First-principles data

crystal, space group, method, Curie temperature TC [K], mean-field ordering temperature [K], paramagnetic Curie–Weiss temperature [K], magnon bandwidth [meV], Dsw [meV Å²], exchange stiffness coefficient [pJ/m]
Y2CrVO8, F222, r²SCAN+U, 4.9, 6.3, 6.3, 5.6, 19, 0.05
SrMoF7, "P21, no. 4", r²SCAN+U, 1.0, 1.5, 1.5, 1.6, 2.7, 0.01